First-principles data

- Ba3ThSe7 (space group Imm2): HSE06 calculated least direct gap 1.88 eV